{"compound": "Ti2Ru3Sn", "space_group": "P4/mmm", "method": "DFT (r2SCAN)", "formation energy per atom [eV atom⁻¹]": -0.62}
{"compound": "cubic BaSiF6", "space_group": "Fm-3m, #225", "measured": "BaSiF6 (R-3m): formation enthalpy -2952 kJ/mol", "method": "DFT (r2SCAN)", "formation energy per atom [eV atom⁻¹]": -3.76}
{"compound": "tetragonal W2Si", "space_group": "I4/mcm, #140", "method": "DFT (r2SCAN)", "formation energy per atom [eV atom⁻¹]": -0.14}
{"compound": "triclinic C5H16CrN2O4", "space_group": "P-1, #2", "method": "r2SCAN+rVV10", "formation energy per atom [eV atom⁻¹]": -0.56}